{"formula": "monoclinic fergusonite LuNbO4", "xc": "PBEsol", "calculated bandgap energy [eV]": 3.55}